Relaxed structures from a DFT study of these cases:
- an O vacancy with added NH near the interface of nitrided SiO2 on the polar faces of 4H-SiC
- an O vacancy near the interface of nitrided SiO2 on the polar faces of 4H-SiC

They can include metastable forms and reference structures, such as a clean host or a free molecule. Learned potentials proposed many of the starting structures, and made any amorphous part.

A periodic cell (C83H4N14O61Si122), relaxed in HSE06:
284
Lattice="11.0972 0 0 -0.4268 11.089 0 -0.4669 -0.38 26.8402" pbc="T T T"
C 7.991 0.692 0.558
C 2.03 2.053 0.733
C 3.285 7.285 0.71
C 0.202 7.936 0.702
C 10.13 2.931 0.823
C 6.335 6.509 0.77
C 1.212 5.05 0.889
N 8.373 8.777 0.915
N 5.403 9.557 0.895
N 10.543 10.96 0.925
N 5.005 1.368 0.951
N 7.093 3.6 0.998
N 4.192 4.276 1.002
N 9.246 5.814 1.036
N 2.447 10.239 0.967
Si 9.73 1.124 1.331
Si 5.024 7.846 1.308
Si 10.044 9.278 1.322
Si 7.103 9.998 1.277
Si 1.575 0.315 1.382
Si 6.681 1.893 1.37
Si 3.758 2.58 1.389
Si 0.764 3.323 1.449
Si 2.943 5.508 1.448
Si 8.045 7.067 1.428
Si 1.988 8.541 1.355
Si 4.136 10.749 1.388
Si 8.774 4.127 1.457
Si 5.84 4.769 1.46
Si -0.164 6.239 1.491
C 9.681 1.123 3.232
C 4.987 7.763 3.218
C 1.986 8.487 3.25
C 10.122 9.228 3.232
C 7.126 10.02 3.202
C 1.574 0.37 3.27
C 6.707 1.846 3.26
C 3.707 2.582 3.28
C 0.743 3.323 3.314
C 8.829 4.077 3.321
C 5.851 4.819 3.324
C 2.876 5.555 3.314
C -0.124 6.277 3.34
C 7.975 7.046 3.299
C 4.136 10.723 3.27
Si 6.271 0.129 3.89
Si 3.281 0.861 3.91
Si 0.296 1.595 3.905
Si 8.404 2.341 3.905
Si 5.419 3.079 3.913
Si 2.449 3.82 3.933
Si 10.544 4.55 3.942
Si 7.554 5.317 3.939
Si 4.575 6.053 3.923
Si 1.586 6.777 3.928
Si 9.686 7.526 3.924
Si 6.693 8.287 3.872
Si 3.703 8.996 3.88
Si 0.718 9.731 3.893
Si 8.835 10.477 3.863
C 6.266 0.123 5.786
C 3.283 0.864 5.801
C 0.296 1.598 5.796
C 8.406 2.338 5.795
C 5.418 3.081 5.799
C 2.44 3.825 5.815
C 10.545 4.556 5.82
C 7.553 5.309 5.817
C 4.567 6.052 5.808
C 1.581 6.782 5.816
C 9.685 7.522 5.808
C 6.687 8.269 5.774
C 3.701 8.993 5.783
C 0.722 9.731 5.79
C 8.832 10.47 5.768
Si 1.578 0.366 6.418
Si 9.685 1.102 6.408
Si 6.695 1.846 6.41
Si 3.713 2.588 6.43
Si 0.732 3.324 6.428
Si 8.831 4.068 6.42
Si 5.841 4.813 6.421
Si 2.862 5.552 6.436
Si -0.129 6.288 6.428
Si 7.971 7.038 6.42
Si 4.986 7.774 6.42
Si 1.999 8.505 6.435
Si 10.112 9.245 6.419
Si 7.12 9.984 6.403
Si 4.132 10.716 6.417
C 1.582 0.365 8.303
C 9.687 1.099 8.29
C 6.689 1.849 8.287
C 3.71 2.59 8.314
C 0.733 3.326 8.309
C 8.827 4.071 8.294
C 5.833 4.813 8.301
C 2.856 5.549 8.321
C -0.132 6.287 8.308
C 7.971 7.036 8.306
C 4.981 7.767 8.308
C 1.994 8.505 8.333
C 10.114 9.242 8.308
C 7.115 9.979 8.289
C 4.126 10.713 8.312
Si -0.117 -0.126 8.932
Si 7.967 0.615 8.906
Si 4.984 1.351 8.93
Si 2.007 2.082 8.943
Si 10.112 2.833 8.901
Si 7.113 3.579 8.908
Si 1.146 5.06 8.944
Si 9.259 5.801 8.926
Si 6.262 6.537 8.933
Si 8.403 8.763 8.931
Si 5.409 9.485 8.941
Si 4.134 4.317 8.95
Si 3.277 7.272 8.957
Si 0.284 8.001 8.963
Si 2.419 10.228 8.971
C -0.107 -0.126 10.821
C 7.959 0.618 10.781
C 4.979 1.347 10.816
C 2.012 2.077 10.834
C 10.114 2.834 10.767
C 7.109 3.583 10.781
C 4.137 4.32 10.849
C 1.146 5.061 10.835
C 9.256 5.803 10.812
C 6.264 6.54 10.824
C 8.404 8.773 10.821
C 5.401 9.475 10.838
C 3.27 7.268 10.853
C 0.269 7.986 10.874
C 2.409 10.223 10.89
Si 9.684 1.102 11.358
Si 6.685 1.862 11.398
Si 0.727 3.321 11.396
Si 8.828 4.066 11.364
Si 7.977 7.045 11.421
Si 7.106 9.992 11.435
Si 1.567 0.382 11.544
Si 3.715 2.585 11.456
Si 5.855 4.816 11.452
Si 2.847 5.546 11.485
Si -0.15 6.246 11.526
Si 4.977 7.746 11.48
Si 1.971 8.479 11.494
Si 10.112 9.259 11.467
Si 4.134 10.716 11.47
C 9.653 1.098 13.178
C 0.751 3.309 13.227
C 8.804 4.051 13.204
C 6.666 1.877 13.269
C 3.736 2.593 13.335
C 7.983 7.061 13.284
C 7.096 9.997 13.323
C 5.891 4.84 13.362
C 2.849 5.53 13.388
C 4.965 7.728 13.397
C 1.952 8.455 13.376
C 10.108 9.289 13.369
C 4.138 10.708 13.368
C -0.185 6.198 13.497
C 1.556 0.402 13.559
Si 8.386 2.346 13.783
Si 6.281 0.171 13.944
Si 2.411 3.783 13.921
Si 7.642 5.328 13.874
Si 3.673 8.972 13.923
Si 8.791 10.525 13.893
Si 3.34 0.891 14.026
Si 0.141 1.71 13.969
Si 5.443 3.135 13.96
Si 10.474 4.296 13.985
Si 4.559 5.983 14.029
Si 9.659 7.572 13.956
Si 6.687 8.263 13.952
Si 1.542 6.696 14.086
Si 0.708 9.714 14.076
C 10.227 2.721 15.373
H 2.311 3.732 15.408
H 6.704 8.259 15.433
N 8.804 2.313 15.472
O 8.024 5.42 15.478
O 3.486 8.932 15.545
O 8.642 10.732 15.536
O 3.751 0.985 15.63
N 6.467 0.543 15.662
N 5.426 3.15 15.72
O 4.569 5.705 15.67
N 9.506 7.767 15.669
N 0.737 9.399 15.817
N 1.647 6.772 15.862
Si 8.127 0.858 16.15
Si 5.166 1.518 16.278
Si 2.135 8.417 16.278
H 10.678 2.874 16.35
Si 9.026 6.29 16.404
Si 5.029 4.523 16.706
O 10.408 5.428 16.683
Si -0.619 8.761 16.699
Si 0.636 6.254 17.188
O 8.06 0.911 17.74
O 6.138 5.195 17.689
O 8.271 6.711 17.734
O 0.033 7.671 17.724
O 3.952 3.941 17.814
O 2.592 8.4 17.804
O 9.79 9.685 17.834
O 5.004 1.566 17.894
Si 6.91 6.35 18.506
O 1.173 5.656 18.619
O 6.024 7.697 18.649
Si 4.041 2.597 18.728
O 0.318 0.651 18.805
O 2.57 1.959 18.902
Si 7.681 0.405 19.218
O 6.085 10.361 19.231
Si 10.044 10.479 19.213
Si 2.502 8.847 19.335
O 2.1 10.409 19.353
Si 1.764 0.734 19.536
Si 5.588 8.869 19.68
O 9.038 -0.232 19.782
O 7.455 5.825 19.926
O 3.998 8.791 19.928
Si 0.701 6.385 20.032
O 7.434 1.733 20.102
O 10.16 6.222 20.128
O 1.471 7.835 20.087
O 4.617 2.804 20.215
O -0.344 9.835 20.559
Si 8.82 5.515 20.741
O 8.937 3.886 20.825
O 1.465 0.881 21.135
O 6.266 8.503 21.09
Si 7.927 2.707 21.308
O 1.198 5.673 21.404
Si 5.135 2.619 21.731
Si 0.242 10.713 21.815
O 6.557 3.385 21.863
O 5.451 1.083 22.157
O 8.578 6.091 22.221
O 7.656 10.419 22.164
O 8.645 1.845 22.48
Si 6.642 9.215 22.471
O 10.561 0.11 22.75
O 4.009 3.125 22.758
O 1.281 9.946 22.794
Si 9.001 0.35 22.995
Si 1.3 5.778 23.007
O 5.351 9.817 23.223
O 7.345 8.14 23.402
Si 5.309 0.235 23.527
O 1.851 4.365 23.528
Si 7.739 6.593 23.484
O 2.344 6.917 23.467
O 6.406 5.698 23.691
O -0.084 6.106 23.762
O 3.754 0.214 23.881
Si 3.199 3.662 24.036
Si 2.053 10.37 24.16
O 8.658 0.033 24.563
O 4.588 7.317 24.694
O 6.169 0.852 24.774
O 4.202 4.685 24.785
Si 5.298 5.865 24.842
O 8.648 6.544 24.799
Si 2.994 7.527 24.804
O 2.566 9.06 24.926
O 1.529 0.147 25.129
O 2.654 2.544 25.073
Si 10.127 6.048 25.113
O -0.041 2.174 25.236
O 8.281 2.364 25.37
Si 7.623 0.859 25.517
O 9.972 4.472 25.493
Si 1.436 1.662 25.694
Si 9.741 2.912 25.847
O 2.542 6.722 26.145
O -0.3 7.135 26.149
O 6.108 5.872 26.231
H 0.782 4.675 26.64

A periodic cell (C83H4N14O61Si122, charge -1, net moment 1 μB), relaxed in HSE06:
284
Lattice="11.0972 0 0 -0.4268 11.089 0 -0.4669 -0.38 26.8402" pbc="T T T"
C 7.994 0.702 0.556
C 2.035 2.063 0.726
C 3.291 7.293 0.701
C 0.207 7.945 0.687
C 10.134 2.94 0.815
C 6.34 6.518 0.76
N 5.01 1.38 0.943
C 1.218 5.06 0.88
N 8.377 8.788 0.905
N 5.409 9.568 0.886
N 10.548 10.971 0.915
N 7.099 3.611 0.988
N 4.197 4.287 0.992
N 9.251 5.825 1.023
N 2.453 10.251 0.958
Si 9.734 1.135 1.326
Si 5.029 7.856 1.3
Si 1.994 8.552 1.344
Si 10.049 9.289 1.312
Si 7.107 10.009 1.272
Si 1.581 0.326 1.376
Si 6.686 1.905 1.366
Si 3.764 2.591 1.382
Si 0.77 3.333 1.441
Si 8.779 4.138 1.449
Si 2.949 5.518 1.442
Si 8.049 7.078 1.418
Si 4.142 10.761 1.381
Si 5.846 4.78 1.454
Si -0.158 6.251 1.481
C 9.687 1.137 3.223
C 4.995 7.776 3.207
C 1.993 8.5 3.236
C 10.129 9.242 3.219
C 7.132 10.033 3.193
C 1.58 0.383 3.26
C 6.713 1.86 3.252
C 3.714 2.595 3.271
C 0.749 3.337 3.304
C 8.834 4.091 3.31
C 5.857 4.832 3.314
C 2.884 5.567 3.304
C -0.118 6.291 3.327
C 7.98 7.06 3.288
C 4.143 10.737 3.261
Si 6.279 0.144 3.886
Si 3.288 0.874 3.904
Si 0.302 1.608 3.898
Si 8.41 2.356 3.9
Si 5.427 3.092 3.91
Si 2.455 3.833 3.926
Si 10.55 4.564 3.934
Si 7.559 5.331 3.933
Si 4.583 6.067 3.916
Si 1.592 6.79 3.918
Si 9.692 7.541 3.915
Si 6.7 8.302 3.868
Si 3.711 9.009 3.872
Si 0.725 9.744 3.884
Si 8.84 10.491 3.855
C 6.277 0.142 5.778
C 3.291 0.879 5.792
C 0.302 1.613 5.784
C 8.413 2.356 5.785
C 5.429 3.096 5.793
C 2.447 3.839 5.804
C 10.551 4.573 5.807
C 7.558 5.328 5.806
C 4.577 6.068 5.796
C 1.589 6.796 5.8
C 9.69 7.542 5.795
C 6.694 8.289 5.768
C 3.712 9.008 5.77
C 0.73 9.745 5.776
C 8.837 10.488 5.754
Si 1.584 0.38 6.41
Si 9.691 1.118 6.402
Si 6.707 1.862 6.415
Si 3.724 2.604 6.424
Si 0.736 3.341 6.42
Si 8.835 4.087 6.413
Si 5.849 4.829 6.421
Si 2.873 5.568 6.425
Si -0.124 6.308 6.417
Si 7.977 7.057 6.416
Si 4.993 7.79 6.419
Si 2.011 8.519 6.422
Si 10.118 9.266 6.41
Si 7.13 10.006 6.406
Si 4.143 10.733 6.412
C 1.588 0.381 8.288
C 9.693 1.118 8.275
C 6.705 1.865 8.292
C 3.724 2.608 8.3
C 0.735 3.346 8.294
C 8.829 4.093 8.279
C 5.841 4.83 8.297
C 2.87 5.566 8.3
C -0.128 6.315 8.287
C 7.977 7.056 8.296
C 4.99 7.783 8.303
C 2.011 8.519 8.309
C 10.118 9.272 8.29
C 7.128 10.005 8.292
C 4.143 10.731 8.298
Si -0.116 -0.096 8.935
Si 7.991 0.64 8.936
Si 4.998 1.369 8.933
Si 2.019 2.099 8.923
Si 10.104 2.849 8.889
Si 7.12 3.597 8.918
Si 1.159 5.09 8.915
Si 9.263 5.82 8.918
Si 6.27 6.553 8.936
Si 0.295 8.04 8.934
Si 8.413 8.783 8.93
Si 5.423 9.501 8.941
Si 2.435 10.243 8.949
Si 4.14 4.334 8.951
Si 3.286 7.282 8.959
C 10.094 2.856 10.741
C -0.106 -0.084 10.823
C 7.998 0.648 10.823
C 4.996 1.365 10.811
C 2.017 2.099 10.797
C 7.113 3.603 10.787
C 4.139 4.333 10.849
C 1.153 5.105 10.785
C 9.261 5.826 10.796
C 6.27 6.551 10.823
C 0.283 8.049 10.819
C 8.415 8.794 10.813
C 5.422 9.486 10.831
C 2.436 10.234 10.845
C 3.276 7.267 10.862
Si 0.706 3.36 11.298
Si 6.704 1.883 11.438
Si 8.828 4.086 11.39
Si -0.134 6.322 11.446
Si 7.984 7.066 11.417
Si 7.126 10.015 11.449
Si 1.596 0.388 11.497
Si 9.721 1.157 11.459
Si 3.716 2.597 11.454
Si 5.856 4.827 11.466
Si 2.84 5.534 11.513
Si 4.986 7.756 11.488
Si 1.985 8.503 11.472
Si 10.117 9.3 11.461
Si 4.153 10.728 11.451
C 0.682 3.383 13.078
C 8.813 4.094 13.238
C 9.762 1.185 13.337
C 6.702 1.897 13.285
C 3.72 2.588 13.328
C -0.151 6.352 13.346
C 7.983 7.084 13.274
C 7.121 10.025 13.322
C 4.167 10.7 13.329
C 1.626 0.386 13.437
C 5.881 4.84 13.375
C 4.969 7.723 13.403
C 1.972 8.477 13.352
C 10.108 9.339 13.362
C 2.819 5.476 13.459
Si 10.527 4.564 13.782
Si 6.287 0.185 13.944
Si 7.63 5.351 13.883
Si 9.659 7.625 13.921
Si 3.689 8.983 13.911
Si 3.368 0.865 13.972
Si 0.413 1.771 13.966
Si 8.438 2.402 13.993
Si 5.443 3.117 13.967
Si 2.284 3.658 13.964
Si 6.699 8.29 13.951
Si 0.721 9.738 14.037
Si 8.808 10.588 13.951
Si 4.546 5.965 14.056
Si 1.549 6.726 14.059
C 1.34 2.711 15.422
H 6.715 8.276 15.431
O 7.952 5.477 15.489
O 3.476 8.926 15.531
O 3.693 0.918 15.591
N 8.481 2.326 15.633
N 9.525 7.758 15.644
O 8.572 10.71 15.575
N 6.343 0.419 15.673
N 5.334 3.104 15.725
O 4.562 5.686 15.697
N 1.608 6.794 15.841
N 0.73 9.432 15.789
H 0.606 3.385 15.874
Si 8.004 0.854 16.169
H 1.854 2.175 16.211
Si 5.099 1.448 16.259
Si 2.115 8.436 16.262
Si 9.001 6.297 16.396
Si 5.019 4.484 16.715
O 10.361 5.431 16.736
Si -0.627 8.781 16.672
Si 0.602 6.265 17.169
O 6.131 5.162 17.696
O 8.231 6.758 17.717
O 0.033 7.696 17.705
O 7.917 0.743 17.767
O 3.941 3.928 17.843
O 2.574 8.438 17.793
O 9.785 9.688 17.827
O 4.913 1.508 17.879
Si 6.897 6.327 18.497
O 1.169 5.67 18.597
Si 4.015 2.569 18.73
O 5.985 7.651 18.708
O 0.291 0.645 18.835
O 2.531 1.971 18.953
Si 10.019 10.463 19.213
Si 7.637 0.336 19.263
Si 2.47 8.846 19.332
O 6.031 10.307 19.377
O 2.09 10.415 19.387
Si 1.734 0.732 19.565
Si 5.538 8.804 19.749
O 9.016 -0.28 19.813
O 7.464 5.783 19.905
Si 0.69 6.376 20.01
O 3.945 8.734 19.965
O 7.427 1.693 20.127
O 10.155 6.195 20.124
O 1.432 7.836 20.077
O 4.625 2.76 20.212
O -0.357 9.811 20.56
Si 8.816 5.489 20.735
O 8.938 3.863 20.857
O 1.428 0.868 21.167
O 6.19 8.415 21.173
Si 7.926 2.676 21.314
O 1.202 5.668 21.386
Si 5.137 2.59 21.725
Si 0.218 10.68 21.82
O 6.556 3.358 21.875
O 5.446 1.057 22.171
O 8.566 6.099 22.206
O 7.611 10.386 22.174
O 8.643 1.812 22.49
Si 6.606 9.18 22.512
O 4.009 3.107 22.749
O 10.531 0.043 22.769
O 1.268 9.925 22.802
Si 8.974 0.31 22.995
Si 1.302 5.774 22.986
O 5.334 9.802 23.282
O 7.342 8.13 23.449
Si 5.297 0.229 23.548
O 1.854 4.362 23.513
Si 7.738 6.58 23.481
O 2.342 6.913 23.456
O 6.406 5.682 23.684
O -0.081 6.1 23.748
O 3.739 0.211 23.891
Si 3.199 3.653 24.02
Si 2.042 10.36 24.16
O 8.63 0.011 24.569
O 4.587 7.307 24.678
O 6.153 0.864 24.79
O 4.201 4.675 24.773
Si 5.296 5.856 24.831
O 8.651 6.514 24.794
Si 2.993 7.52 24.792
O 2.564 9.051 24.926
O 1.522 0.138 25.134
O 2.65 2.54 25.061
Si 10.136 6.041 25.102
O -0.042 2.163 25.228
O 8.286 2.36 25.362
Si 7.615 0.86 25.518
O 9.991 4.465 25.486
Si 1.437 1.657 25.688
Si 9.745 2.907 25.839
O 2.548 6.716 26.137
O -0.296 7.138 26.134
O 6.105 5.872 26.221
H 0.792 4.685 26.632

A periodic cell (C83H4N14O61Si122, charge -2), relaxed in HSE06:
284
Lattice="11.0972 0 0 -0.4268 11.089 0 -0.4669 -0.38 26.8402" pbc="T T T"
C 7.999 0.715 0.562
C 2.044 2.075 0.725
C 6.343 6.525 0.745
C 3.297 7.296 0.68
C 0.212 7.949 0.667
C 10.143 2.949 0.818
N 5.018 1.39 0.946
C 1.227 5.068 0.881
N 8.382 8.797 0.901
N 5.415 9.578 0.885
N 10.555 10.98 0.915
N 7.106 3.619 0.991
N 4.205 4.295 0.991
N 9.256 5.83 1.019
N 2.461 10.261 0.957
Si 9.741 1.145 1.329
Si 5.034 7.863 1.291
Si 2.001 8.558 1.329
Si 10.056 9.295 1.306
Si 7.113 10.02 1.274
Si 1.589 0.337 1.375
Si 6.693 1.915 1.373
Si 3.771 2.602 1.385
Si 0.778 3.343 1.445
Si 2.956 5.527 1.44
Si 8.054 7.084 1.411
Si 4.149 10.77 1.383
Si 8.787 4.146 1.452
Si 5.853 4.79 1.453
Si -0.152 6.258 1.473
C 9.694 1.147 3.226
C 5.001 7.784 3.202
C 2 8.507 3.227
C 10.136 9.249 3.215
C 7.139 10.043 3.194
C 1.588 0.394 3.258
C 6.72 1.871 3.257
C 3.722 2.605 3.273
C 0.756 3.346 3.306
C 8.842 4.1 3.313
C 5.866 4.842 3.314
C 2.892 5.577 3.304
C -0.111 6.299 3.322
C 7.987 7.067 3.283
C 4.151 10.747 3.26
Si 6.287 0.154 3.891
Si 3.296 0.884 3.906
Si 0.309 1.619 3.902
Si 8.417 2.366 3.908
Si 5.434 3.103 3.916
Si 2.462 3.843 3.931
Si 10.558 4.574 3.938
Si 7.567 5.34 3.938
Si 4.591 6.075 3.92
Si 1.599 6.798 3.917
Si 9.699 7.548 3.915
Si 6.708 8.31 3.867
Si 3.718 9.018 3.869
Si 0.733 9.752 3.881
Si 8.849 10.501 3.858
C 6.286 0.155 5.781
C 3.298 0.89 5.79
C 0.308 1.625 5.786
C 8.42 2.367 5.792
C 5.436 3.109 5.797
C 2.453 3.849 5.807
C 10.559 4.583 5.811
C 7.568 5.336 5.811
C 4.585 6.076 5.801
C 1.596 6.805 5.8
C 9.7 7.548 5.795
C 6.705 8.296 5.765
C 3.721 9.02 5.767
C 0.737 9.756 5.771
C 8.847 10.499 5.756
Si 1.59 0.392 6.413
Si 9.699 1.131 6.414
Si 6.713 1.878 6.428
Si 3.729 2.615 6.43
Si 0.743 3.35 6.432
Si 8.846 4.096 6.429
Si 5.861 4.838 6.434
Si 2.878 5.576 6.435
Si -0.115 6.315 6.429
Si 7.989 7.064 6.425
Si 5.004 7.8 6.419
Si 2.017 8.53 6.421
Si 10.127 9.274 6.413
Si 7.138 10.014 6.408
Si 4.152 10.747 6.415
C 1.593 0.395 8.285
C 9.698 1.133 8.287
C 6.71 1.887 8.304
C 3.728 2.621 8.301
C 0.742 3.352 8.304
C 8.845 4.103 8.295
C 5.859 4.838 8.31
C 2.875 5.574 8.309
C -0.116 6.318 8.301
C 7.99 7.063 8.304
C 5.002 7.796 8.295
C 2.016 8.533 8.3
C 10.128 9.278 8.289
C 7.135 10.013 8.286
C 4.153 10.752 8.297
Si -0.109 -0.09 8.937
Si 7.987 0.65 8.933
Si 2.027 2.112 8.938
Si 10.117 2.864 8.923
Si 1.164 5.086 8.945
Si 9.277 5.824 8.947
Si 6.28 6.566 8.946
Si 3.297 7.3 8.948
Si 0.303 8.043 8.945
Si 8.421 8.793 8.936
Si 5.428 9.515 8.941
Si 2.443 10.258 8.941
Si 5 1.394 8.951
Si 7.147 3.615 8.956
Si 4.155 4.342 8.959
C -0.104 -0.083 10.816
C 7.976 0.654 10.803
C 4.992 1.406 10.833
C 2.031 2.104 10.81
C 10.113 2.862 10.781
C 7.162 3.628 10.838
C 4.16 4.348 10.843
C 1.161 5.082 10.822
C 9.281 5.83 10.826
C 6.281 6.568 10.827
C 3.289 7.295 10.828
C 0.294 8.046 10.828
C 8.42 8.804 10.814
C 5.418 9.508 10.825
C 2.445 10.255 10.82
Si 9.69 1.144 11.431
Si 0.729 3.328 11.385
Si 7.998 7.074 11.433
Si 7.121 10.024 11.447
Si 4.151 10.761 11.45
Si 1.604 0.389 11.491
Si 6.709 1.905 11.456
Si 3.703 2.64 11.508
Si 8.887 4.105 11.498
Si 5.875 4.843 11.484
Si 2.867 5.566 11.476
Si -0.115 6.316 11.492
Si 4.991 7.776 11.486
Si 2.002 8.53 11.451
Si 10.125 9.3 11.471
C 0.719 3.278 13.187
C 9.679 1.141 13.267
C 6.701 1.927 13.297
C 2.861 5.564 13.344
C 7.999 7.09 13.28
C 1.998 8.532 13.304
C 7.097 10.029 13.312
C 4.15 10.763 13.318
C 1.616 0.372 13.411
C 3.678 2.678 13.414
C 8.936 4.127 13.4
C 5.903 4.857 13.377
C -0.102 6.338 13.385
C 4.974 7.755 13.396
C 10.111 9.331 13.363
Si 6.272 0.209 13.939
Si 0.275 1.608 13.91
Si 7.648 5.367 13.928
Si 9.681 7.611 13.943
Si 3.696 9.038 13.899
Si 8.78 10.559 13.947
Si 3.327 0.922 13.983
Si 8.442 2.408 14.021
Si 5.439 3.145 13.994
Si 2.241 3.915 14.047
Si -0.342 4.551 14.04
Si 4.555 5.993 14.035
Si 1.623 6.805 14.005
Si 6.702 8.297 13.951
Si 0.73 9.732 14.042
H 0.257 1.604 15.385
H 6.707 8.3 15.427
O 7.782 5.582 15.537
O 3.495 9.037 15.508
O 3.619 0.975 15.605
C 0.976 4.365 15.556
N 9.487 7.783 15.645
O 8.529 10.695 15.565
N 6.298 0.419 15.667
N 8.467 2.296 15.656
N 5.344 3.104 15.748
O 4.532 5.661 15.668
N 1.758 6.871 15.718
N 0.75 9.428 15.779
H 0.68 3.416 16.013
Si 7.968 0.825 16.169
Si 2.158 8.448 16.246
Si 5.057 1.45 16.258
Si 8.881 6.373 16.437
Si 4.978 4.481 16.718
O 10.13 5.419 16.739
Si -0.508 8.62 16.68
Si 0.702 5.85 16.835
O 0.201 7.436 17.512
O 6.059 5.173 17.72
O 8.072 6.913 17.714
O 7.875 0.676 17.764
O 3.899 3.899 17.836
O 2.687 8.485 17.76
O 4.863 1.479 17.877
O 9.956 9.487 17.901
O 1.157 5.459 18.468
Si 6.804 6.353 18.515
Si 3.946 2.534 18.709
O 5.824 7.61 18.796
O 0.169 0.613 18.904
O 2.458 1.937 18.924
Si 7.606 0.233 19.249
Si 10.004 10.341 19.243
Si 2.41 8.818 19.287
O 1.967 10.375 19.346
O 5.932 10.285 19.385
Si 1.653 0.707 19.548
O 8.51 10.572 19.742
Si 0.666 6.272 19.797
Si 5.42 8.801 19.803
O 7.43 5.764 19.884
O 1.362 7.761 19.922
O 10.125 6.118 20.004
O 7.473 1.587 20.137
O 3.832 8.763 20.059
O 4.563 2.688 20.2
O -0.392 9.772 20.638
Si 8.806 5.45 20.663
O 8.91 3.821 20.805
O 1.418 0.85 21.167
O 6.111 8.443 21.219
Si 7.921 2.63 21.284
O 1.164 5.668 21.279
Si 5.118 2.534 21.695
O 6.536 3.305 21.814
Si 0.211 10.677 21.846
O 5.439 1.009 22.173
O 8.58 6.055 22.154
O 7.63 10.379 22.187
O 8.635 1.813 22.501
Si 6.618 9.181 22.535
O 4.019 3.059 22.745
O 10.54 0.065 22.809
O 1.27 9.931 22.827
Si 1.296 5.773 22.871
Si 8.977 0.317 23.01
O 1.871 4.365 23.411
Si 7.762 6.547 23.431
O 2.333 6.904 23.406
O 7.383 8.101 23.414
O 5.394 9.808 23.38
Si 5.311 0.228 23.579
O 6.419 5.667 23.663
O -0.061 6.083 23.704
O 3.756 0.191 23.933
Si 3.189 3.656 23.976
Si 2.049 10.349 24.181
O 8.618 0.022 24.583
O 4.578 7.293 24.632
O 4.197 4.673 24.734
O 8.671 6.475 24.749
O 6.15 0.915 24.807
Si 5.299 5.85 24.801
Si 2.981 7.491 24.753
O 2.549 9.02 24.929
O 2.622 2.568 25.038
Si 10.166 6.035 25.062
O 1.539 0.136 25.159
O -0.048 2.144 25.231
O 8.292 2.381 25.37
Si 7.614 0.885 25.526
O 10.031 4.466 25.485
Si 1.44 1.663 25.686
Si 9.756 2.915 25.841
O 2.562 6.692 26.117
O -0.293 7.142 26.11
O 6.093 5.876 26.203
H 0.803 4.69 26.633
